Computed values

r2SCAN run on Ru2PtSn6 in P-3m1, (0001) surface plane finished: work function φ = 4.37 eV
PBEsol run on Ca3Hf6N8 in P-3m1, (0001) surface plane finished: work function φ = 3.83 eV
r2SCAN run on CuCd2ZnS4 in I-42m, (102) surface plane finished: work function φ = 5.94 eV
r2SCAN run on UCo2B2 in I4/mmm, (103) surface finished: work function φ = 3.26 eV
r2SCAN run on Mn2Ni3Ga in P63/mmc, (10-10) surface plane finished: work function φ = 4.28 eV
r2SCAN run on V2Re in I4/mmm, (103) surface finished: work function φ = 4.84 eV
r2SCAN run on ordered Hf0.5Zr0.5C in I41/amd, (001) surface plane finished: work function φ = 4.06 eV
r2SCAN run on NiIr2 in Immm, (110) surface, no spin finished: work function φ = 5.43 eV
PBEsol run on LiRuAl2 in Fm-3m, (331) surface plane finished: work function φ = 4.00 eV
PBEsol run on Ta2BC in Cmcm, (111) surface plane finished: work function φ = 4.11 eV
r2SCAN run on HfTi2AlN in Cmcm, (010) surface finished: work function φ = 4.85 eV
r2SCAN run on ZrSb2 in I4/mcm, (101) surface plane finished: work function φ = 4.66 eV
r2SCAN run on Hf7Ti2Ge2N8 in P-6m2, (0001) surface finished: work function φ = 5.59 eV
r2SCAN run on CoAlSi in Pnma, (011) surface plane, non-spin-polarized finished: work function φ = 4.67 eV
r2SCAN run on Sc2Cu2Ag in I4/mmm, (112) surface finished: work function φ = 3.29 eV
r2SCAN run on HoPt in Pnma, (001) surface plane finished: work function φ = 3.27 eV